Computed values

- Mo2NiPtTi8 [I4/mmm, No. 139]: vdW-DF3-opt2 (remark: doubtful: the cell and its end members may not have kept one structure) mixing enthalpy with respect to P4/mmm Ti4MoNi and P4/mmm Ti4MoPt -3.042 meV/atom